DFT results

LiPaZrSe4 in Imma | r2SCAN+rVV10 | Pa-6d N(EF) per eV per Pa atom: 0.30 | Pa-5f N(EF) per eV per Pa atom: 1.32 | Zr-4d N(EF) per eV per Zr atom: 1.04 | Se-4p N(EF) per eV per Se atom: 0.056
Pt3AuB in C2/m | r2SCAN | average volume per atom: 15 A^3/atom
HfZr2InC in P4/mmm | r2SCAN | Bader volume averaged over Hf sites: 16.8 Å^3 | Bader volume averaged over Zr sites: 16.0 Å^3 | Bader volume averaged over In sites: 30.3 Å^3 | Bader volume averaged over C sites: 14.8 Å^3
SrAu2GaAl in P4/nmm | r2SCAN | wavelength at the reflectance minimum: 610 nm | dip reflectance: 61 %
monoclinic Cd₂Cl₉Cs₃Cu in #12 | r2SCAN+U+rVV10 | Cs 5p PDOS per atom integrated over occupied states: 6.0 | occupied Cs 5p band centre relative to the VBM: -6.02 eV | Cu 3d PDOS per atom integrated over occupied states: 9.3 | occupied Cu 3d band centre relative to the VBM: -3.44 eV | Cd 4d PDOS per atom integrated over occupied states: 10 | occupied Cd 4d band centre relative to the VBM: -7.06 eV
tetragonal ErMn₁₂ in #119 | r2SCAN | Er-5d N(EF) per eV per Er atom: 0.47 | Mn-3d N(EF) per eV per Mn atom: 0.26
BaAl2S4 in Cccm | r2SCAN+rVV10 | electron effective mass mn* (density of states): 0.75 m₀ | conduction band effective density of states Nc at room temperature: 1.6e+19 cm^-3 | energy difference between the first and second conduction bands: 0.33 eV | hole effective mass: 1.4 m₀ | valence-band density-of-states effective mass: 2.7 m₀ | NV (300 K): 1.1e+20 cm^-3
monoclinic CrCmOS₂ in #12 | r2SCAN | mh* along b: 0.31 m₀ | hole effective mass along [100]: 0.38 m₀ | mh* (∥ c): 14 m₀
tetragonal Ag₄BaSb₂ in #136 | r2SCAN | density of states at the Fermi level with spin-orbit coupling: 0.23 per eV per atom
Ca2Ni3Ir in R-3m | r2SCAN | Ca-3d N(EF) per eV per Ca atom: 0.098 | Ni-3d N(EF) per eV per Ni atom: 0.70 | Ir-5d N(EF) per eV per Ir atom: 0.56
triclinic Fe₂HNaO₈P₂ in #2 | r2SCAN+U | bulk modulus B0: 38 GPa
cubic IrMgTaZn in #216 | r2SCAN shifted to the HSE06 gap | long-wavelength refractive index: 5.21 | electronic dielectric constant: 27.2 | refractive index at 589 nm: 7.22 | threshold energy for direct absorption of 1 per micrometer: 1.27 eV | calculated absorption edge offset above Eg: 0.94 eV | threshold energy for direct absorption of 10 per micrometer: 1.27 eV